Formula & Space group & Case & Theory & Result \\
\hline
orthorhombic Ga$_5$Cu$_2$Ba & #71 & (010) surface plane, slab thickness = 17.7 Å & optPBE-vdW & E$_{vac}$ − E$_F$ 4.08 eV \\
cubic Cu$_4$PtMg & #216 & neutral Pt vacancy defect, 24 atoms per supercell & HSE06 & density of states within about 0.4 eV of the Fermi energy 0.289 states/eV per atom \\